First-principles data

Neutral H_i in CaYPd6 (space group P-6m2) (relative to the pure elements, supercell of 24 atoms) was studied in PET-MAD-S 1.6 (machine-learned potential), where its formation enthalpy equals -0.28 eV. Within DFT (PBEsol), neutral Vac_Si (site 3 of 8) in Si2CGe (space group Pm) (relative to the pure elements, supercell of 32 atoms) (remark: doubtful: it relaxed to a cell whose proportions differ from the given one's by over 8%) is found to have a formation enthalpy of 0.55 eV.